Simulation summary

r2SCAN+rVV10 gives ordered K1.5Na0.5Se (Ibam, No. 72) an Eb (hydrogenic donor) of 93.1 meV, a donor Bohr radius of 10.7 Å and a static dielectric constant for point-charge screening of 7.8.